DFT results

α-cristobalite SiO$_2$(101) slab bearing 4.9 single silanols (≡Si-OH) per square nanometer of surface, band of the antisymmetric Hf-O stretch of OH bonded to Hf (mixed with the bend of OH bonded to Hf; one mode per cell) at the reacting site before the step O-Hf(C5H5)(OH)2* + H2O → O-Hf(OH)3* + CpH (earlier: HfCp(NMe2)3 binds at O-H and loses NMe2 as HNMe2, then H2O replaces the grafted group's NMe2 with OH, releasing HNMe2 (twice)), supercell cross-section 1.6 nm² | GGA-PBEsol | average length of the stretching bonds: 1.977 Å